{"formula": "amorphous InGaO_x (In/Ga = 2/1)", "case": "Ga atom (bonded to 4 O; 2.82 Å from the defect) at interstitial H (charge -1; as a hydroxyl; nearest metals In at 2.5 Å, In at 2.6 Å, In at 2.7 Å, Ga at 2.8 Å and Ga at 3.1 Å)", "xc": "DFT-r2SCAN", "remark": "such values missed their lab check; a learned potential made the glass; metals trap two of the electrons, and in HSE06 such forms are almost never as stable as charge +1; includes a lasting rearrangement of the glass; the sign means little, as η is near 1", "⁷¹Ga quadrupole coupling C_Q (eQV_zz/h) [MHz]": 17.8, "asymmetry ηQ of the quadrupole coupling tensor": 0.98}
{"formula": "monoclinic HfO2", "sg": "P21/c", "case": "Mg on Hf's site next to interstitial H, net spin 0 μB at charge +1 and 1 μB at charge 0", "xc": "DFT-HSE06", "remark": "one charge is never the lowest (negative U)", "ΔQ (+1/0) [amu^½ Å]": 4.12, "ΔR_max between charge states +1 and 0 [Å]": 0.65}
{"formula": "low-density a-InGaZnO4 (5.53 g/cm³) with interstitial O", "case": "at a site where it rests at charge 0 as a peroxide ion, with O bonded to Zn at 2.06 Å, Ga at 2.28 Å, In at 2.38 Å, and O bonded to Zn at 2.01 Å, In at 2.19 Å", "xc": "HSE06 (relaxed in HSE06)", "remark": "a learned potential made the glass; not checked against measurements, and a related check on crystals missed; one site in one model", "(-/0) thermodynamic transition level below the conduction band edge [eV]": 0.85, "(2-/-) thermodynamic transition level below the conduction band edge [eV]": 0.96, "(2-/0) thermodynamic transition level above the valence band edge [eV]": 1.80, "(-/0) thermodynamic transition level above the valence band edge [eV]": 1.85, "(2-/-) thermodynamic transition level above the valence band edge [eV]": 1.74}
{"formula": "near-interface V_Ga at Al2SiO5/GaN(0001)", "case": "GaN side of interface 1, 6.1 Å in, Ga-face GaN(0001) in contact with Al2SiO5, bonded to 4 N, EF at VBM of GaN, against α-Ga", "xc": "HISS", "remark": "one site in one model; a hybrid's energy for a metal is a doubtful reference; not checked against measurements", "ΔEf, charge state 0 [eV]": 8.17, "ΔEf, charge state -1 [eV]": 9.84, "ΔEf, charge state -2 [eV]": 12.14, "ΔEf, charge state -3 [eV]": 14.88}
{"formula": "tetragonal HfO2:Sc,P (P42/nmc, 6.25% Sc and 6.25% P relative to all cations)", "case": "zero stress, one Hf28Sc2P2O64 special quasirandom structure (SQS)", "xc": "DFT-HSE06", "remark": "not checked against measurements; the tetragonal cell is distorted, and is tetragonal only on average", "calculated band gap Eg (counting any defect levels) [eV]": 6.11}
{"formula": "a-InGaZnO (In:Ga:Zn = 5:1:3)", "case": "Ga atom (with a share of the trapped electrons; neighbours O at 1.95, 1.98, 2.05 and 2.15 Å; nearest metal Zn at 2.75 Å; 1.56 Å from the defect) at an O vacancy with one H 3.0 Å away (charge -1; as H on metal; the missing O was bonded to 1 Ga and 2 Zn; the metals nearest to the vacant site are Ga at 1.6 Å, Zn at 1.7 Å, Zn at 2.0 Å, Zn at 3.0 Å and Zn at 3.2 Å)", "xc": "DFT-r2SCAN", "remark": "such values missed their lab check; a learned potential made the glass; it may ionize in a larger cell; metals trap two of the electrons, and in HSE06 such forms are almost never as stable as charge +1", "⁷¹Ga quadrupole coupling C_Q (eQV_zz/h) [MHz]": -15.2, "asymmetry ηQ of the quadrupole coupling tensor": 0.20}
{"formula": "CoSi2(111) with an Si-Co-Si surface trilayer, originally bare, with an adsorbed Cl density of 3.6 atoms nm⁻²", "case": "periodic surface cell, 1.10 nm² in area", "xc": "rev-vdW-DF2//r2SCAN+rVV10", "φ [eV]": 5.58, "work-function difference, modified minus unmodified surface [eV]": 0.28}
{"formula": "beta-gallia", "case": "complex formed by a Cl atom occupying an O lattice site and a S atom occupying an O lattice site, charge +1, on the O site with 3 Ga at 1.84 to 1.94 Å, atom: Cl with 3 Ga at 2.26 to 2.47 Å and 3 O at 2.82 to 2.91 Å, part of the defect", "xc": "PBEsol ΔSCF on r2SCAN geometries", "remark": "such values missed their lab check, which had only other elements", "Cl 2p core-level binding energy shift relative to substitutional Cl on the O site in charge state +1 [eV]": -0.08}